When Zn on Ti's site in tetragonal PbTiO3 in P4mm is calculated with hybrid DFT (HSE06) (remark: this charge state isn't settled), the nearest-neighbour distance d_NN of Zn (neighbour: O), charge 0 is 1.97 Å, the off-center distance of the Zn dopant, charge state 0 is 0.12 Å, the nearest-neighbour distance d_NN of Zn (neighbour: O), charge -2 is 1.93 Å and the off-center distance of the Zn dopant, charge state -2 is 0.17 Å. When a Zn atom occupying a Ge lattice site in alpha-quartz GeO₂ is calculated with DD-RSH-CAM (remark: this charge state isn't settled), the nearest-neighbour distance d_NN of Zn (neighbour: O), charge -1 is 1.86 Å, the off-center distance of the Zn dopant, charge state -1 is 0.35 Å, the nearest-neighbour distance d_NN of Zn (neighbour: O), charge -2 is 1.91 Å and the off-center distance of the Zn dopant, charge state -2 is 0.14 Å. We ran DD-RSH-CAM on Zn on La's site in hexagonal La2O3 in P-3m1 and found that its nearest-neighbour distance d_NN of Zn (neighbour: O), charge +1 is 1.96 Å, its off-center distance of the Zn dopant, charge state +1 is 0.53 Å, its nearest-neighbour distance d_NN of Zn (neighbour: O), charge -1 is 1.99 Å, its off-center distance of the Zn dopant, charge state -1 is 0.72 Å, its nearest-neighbour distance d_NN of Zn (neighbour: O), charge -3 is 2.62 Å and its off-center distance of the Zn dopant, charge state -3 is 0.35 Å. When a Zn atom occupying a Li lattice site in ferroelectric LiTaO₃ is calculated with DD-RSH-CAM, the nearest-neighbour distance d_NN of Zn (neighbour: O), charge +1 is 2.01 Å, the off-center distance of the Zn dopant, charge state +1 is 0.02 Å, the nearest-neighbour distance d_NN of Zn (neighbour: O), charge 0 is 1.98 Å and the off-center distance of the Zn dopant, charge state 0 is 0.06 Å. We ran DFT (r2SCAN) on Zn at an interstitial site in wurtzite BeO in P6₃mc (remark: the guest may have taken a host atom's site) and found that its nearest-neighbour distance d_NN of Zn (neighbour: O), charge +2 is 1.81 Å and its nearest-neighbour distance d_NN of Zn (neighbour: O), charge +1 is 1.86 Å. We ran DD-RSH-CAM on interstitial Zn in Pb2ZrTiO6 in R3m and found that its nearest-neighbour distance d_NN of Zn (neighbour: O), charge +2 is 2.01 Å and its nearest-neighbour distance d_NN of Zn (neighbour: O), charge +1 is 2.01 Å. We ran DD-RSH-CAM on a Zn atom occupying a Si lattice site in alpha-quartz SiO₂ in P3₂21 (remark: this charge state isn't settled) and found that its nearest-neighbour distance d_NN of Zn (neighbour: O), charge -1 is 1.83 Å, its off-center distance of the Zn dopant, charge state -1 is 0.42 Å, its nearest-neighbour distance d_NN of Zn (neighbour: O), charge -2 is 1.89 Å and its off-center distance of the Zn dopant, charge state -2 is 0.19 Å. We ran hybrid DFT (HSE06) on a Zn atom occupying an Al lattice site in alpha-Al₂O₃ and found that its nearest-neighbour distance d_NN of Zn (neighbour: O), charge +1 is 1.92 Å, its off-center distance of the Zn dopant, charge state +1 is 0.03 Å, its nearest-neighbour distance d_NN of Zn (neighbour: O), charge 0 is 1.93 Å and its off-center distance of the Zn dopant, charge state 0 is 0.06 Å.